With DFT (PBE), we obtain for silicon nitride (space group I4₁/amd, No. 141) a computed widest gap near the Fermi level of 3.333 eV and a computed gap between filled and empty levels of 3.333 eV. In the lab, Si3N4 (amorphous) shows a band gap of 5.0 eV (298 K).
With HSE03, we obtain for Zn replacing B in calcite-type gallium borate (sublattice concentration 1/8) a computed widest gap near the Fermi level of 4.753 eV, a computed gap between filled and empty levels of 0.000 eV, a net spin moment of the cell of 1 μB and a largest spin moment on one atom of 0.207 μB.
Calculations on Sn replacing In in indium phosphide (3.7% Sn doping) with DFT (PBE) yield a computed widest gap near the Fermi level of 0.321 eV and a computed gap between filled and empty levels of 0.000 eV. Experimentally, undoped InP (zincblende, F-43m) has a band gap of 1.34 eV (300 K, direct).
Calculations on Ag substituting for Hf in TiHfO4 (space group F-43m) (1 in 4) with r²SCANh yield a computed widest gap near the Fermi level of 4.121 eV, a computed gap between filled and empty levels of 1.125 eV, a net spin moment of the cell of 3 μB and a largest spin moment on one atom of 0.906 μB. As measured, TiHfO4 (orthorhombic, Pbcn) has an optical gap of 3.42 eV (film, annealed, indirect allowed transition, XPS Hf:Ti 0.38:0.62, optical absorption).
With DFT (PBE), we obtain for Ga replacing Si (site 1 of 4) in C₃Si₂Sn (space group Cm, No. 8) (sublattice concentration 1/8) a computed widest gap near the Fermi level of 1.043 eV and a computed gap between filled and empty levels of 0.000 eV.
With DFT (PBEsol), we obtain for a neutral vacancy on the Ti sublattice (site 1 of 2) in La₂O₉SiTi₂ (space group C2/m, No. 12) (28 atoms per supercell) a computed widest gap near the Fermi level of 2.618 eV and a computed gap between filled and empty levels of 0.000 eV.
Calculations on neutral F in an interstitial position in rock-salt lead telluride (space group Fm3̄m, No. 225) (32 atoms per supercell) with DFT (PBE) yield a computed widest gap near the Fermi level of 0.847 eV and a computed gap between filled and empty levels of 0.000 eV. In experiments on undoped PbTe (rock salt, Fm-3m), the band gap is 0.31 eV (300 K).
Calculations on As replacing C (next to 3 Si) in ordered Ge₀.₅Si₀.₅C (space group P3m1, No. 156) (sublattice concentration 1/18) with DFT-LDA (remark: doubtful: it relaxed to a cell whose proportions differ from the given one's by over 8%) yield a computed widest gap near the Fermi level of 0.911 eV and a computed gap between filled and empty levels of 0.000 eV.